Calculations on Fe₄MnSc (space group F-43m) with PBEsol+DMFT yield a largest local d moment surviving at long times in the paramagnet of 3.715 Bohr magnetons and a largest unscreened (instantaneous) d-shell local moment of 3.839 Bohr magnetons.

With r²SCAN, we obtain for a neutral Sb-on-P antisite in Al5PSb4 (space group I-4) (40-atom cell, from the pure elements) an energy of formation of 0.93 eV.

Calculations on indium on the silicon site (In_Si) in Ni₂MgSi₂ (space group I4/mmm) (substitution level 1/10) with TM yield a DOS near E_F (about ±0.4 eV) of 0.490 states/eV per atom.

Calculations on Ba5SrTa2N6 (space group Amm2) with PET-MAD-S 1.6+D3(BJ) (machine-learned potential) yield a ΔE_f of -1.05 eV atom⁻¹.

Calculations on the (010) surface of Zr5FePt2 (space group Pbam) (10.3 Å film) with r2SCAN+rVV10 yield a DOS near E_F (about ±0.2 eV) of 0.879 states/eV per atom.

Calculations on Ba2SrInO (space group P4/mmm) with r²SCAN yield a unit cell dimension a of 5.572 Å and a cell parameter along the c axis of 5.106 Å.

With PET-OMat-S (machine-learned potential), we obtain for Zn₃Pt₂Pd₂Mn (space group Pmmm) a ΔE_f of -0.51 eV atom⁻¹.

Calculations on the (010) surface of RbH2OF (space group Pnma) (4.1 Å film) with HISS (remark: doubtful: the cells may differ in a second way, such as a distortion that only some of them made, so their differences needn't come from the stated change) yield a computed lowest direct band-gap energy E_dir of 7.514 eV.

With PBEsol+D3(BJ), we obtain for Ag2AlBSe4 (space group I-4) an electron band mass of 0.13 m_e.

With LDA, we obtain for Bi₂CaO₄ (space group Fdd2) an average volume per atom of 15.9 Å3/atom.

Calculations on ordered CaNbSn₀.₂₅Ge₀.₇₅ (space group Amm2) with PET-MAD-S 1.6 (machine-learned potential) yield a ΔE_f of -0.47 eV atom⁻¹.

With MS-B86bl, we obtain for the (11-20) surface of KAsSeO6 (space group P312) (4.8 Å film) an E_vac − E_CBM of 3.18 eV.

Calculations on ordered Mg₀.₄Cd₀.₂Zn₀.₄Se(100) (space group Imm2) (d_slab = 4.1 Å) with PBEsol yield an E_vac − E_CBM of 3.46 eV.

With HSEsol, we obtain for ordered Cd₀.₇₅Hg₀.₂₅S₀.₇₅Se₀.₂₅(010) (space group Cm) (d_slab = 4.2 Å) an IP of 6.56 eV.

With HSE06, we obtain for a neutral hafnium vacancy (V_Hf) in a sheet of HfSeHBr (simulation box of 36 atoms) (remark: doubtful) an E_vac − E_CBM of 5.51 eV.

With DD-PBE0, we obtain for a neutral barium vacancy (V_Ba) in CdBaS₂ (space group Pnma) (simulation box of 32 atoms) (remark: doubtful: the cells may be in different spin or electronic states, so their differences needn't come from the stated change) a computed maximum gap around the Fermi energy of 2.339 eV.

With r2SCAN+D3(BJ), we obtain for the (100) surface of Zr2Te (space group C2/m) (7.6 Å film) an E_surf of 1.10 J/m².

Calculations on a neutral tungsten vacancy (V_W) (site 2 of 2) in ordered TaWS₁.₅Se₂.₅ (space group P3m1) (simulation box of 48 atoms) with r2SCAN-L yield a DOS near E_F (about ±0.4 eV) of 0.492 states/eV per atom.

With optB86b-vdW, we obtain for the (001) surface of AgIn4 (space group I4/m) (9.8 Å film) (remark: doubtful: it includes the strain energy of another functional's geometry) an E_surf of 0.44 J/m².

Calculations on lithium on the palladium site (Li_Pd) (next to 7 Mg, 6 Pd and 1 Sn) in SnPd₆Mg₅ (space group P2/m) (substitution level 1/12) with WC (remark: doubtful: it includes the strain energy of another functional's geometry) yield a ΔE_sub of 0.83 eV.

Calculations on palladium on the iridium site (Pd_Ir) in NiIrSr₂ (space group R3m) (substitution level 1/7) with vdW-DF-C09 yield a DOS near E_F (about ±0.4 eV) of 1.028 states/eV per atom.

With PBEsol, we obtain for BaNi2Si (space group P63/mmc) an average volume per atom of 19.2 Å3/atom.

Calculations on an ultrathin sheet of Ti₂TeSe₆ (space group C2/m) (N = 2 layers) with r2SCAN+D3(BJ)+SOC yield an E_vac − E_CBM of 5.26 eV.

With r²SCAN, we obtain for arsenic on the selenium site (As_Se) in tetragonal InAgSe₂ (substitution level 1/20) (remark: doubtful: the moment doesn't fit the electron count, so bands are partly filled on this k-mesh) a total spin moment m_s of the cell of 0.750 Bohr magnetons and a maximum site-projected spin moment of 0.229 Bohr magnetons.

With r²SCAN, we obtain for the (11-20) surface of Sr2PtAl (space group R3m) (10.8 Å film) an E_surf of 0.68 J/m².

Calculations on MnW₃V₄(110) (space group P4/mmm) (d_slab = 6.4 Å) with r²SCAN yield a DOS near E_F (about ±0.2 eV) of 1.085 states/eV per atom.

With r2SCAN+rVV10, we obtain for AgAu₄Mn(101) (space group P4/mmm) (d_slab = 9.4 Å) (remark: not the ground state) a net magnetization of 0.75 Bohr magnetons per atom.

With r²SCAN, we obtain for Al₅B₂P₂As₅ (space group R3m) a computed maximum gap around the Fermi energy of 0.620 eV and a computed energy separation between the highest filled and lowest empty states of 0.620 eV.

Calculations on a neutral aluminum-on-lanthanum antisite defect (Al_La) in AlRh₄La₂Ge₃ (space group P-4m2) (40 atoms per supercell, pure elements as reference) with PBEsol yield an energy of formation of 2.80 eV.

Calculations on ordered Ga₀.₅Al₀.₅P₀.₇₅As₀.₂₅(11-20) (space group P3m1) (d_slab = 7.8 Å) with r²SCAN yield a computed lowest direct band-gap energy E_dir of 2.161 eV.

With PBEsol, we obtain for a (010) film of Y3FeAg (about 8 Å thick (on the ordered crystal's own axes)) a unit cell dimension a of 8.157 Å, a unit-cell parameter b of 8.218 Å, an average nearest-neighbor distance of 2.590 Å and a thickness between the outermost atoms of 5.874 Å.

With PET-OMat-S (machine-learned potential), we obtain for Sn2SiTe2SeS (space group Cm) a max. Γ phonon freq. (computed cell) of 437.4 cm^-1.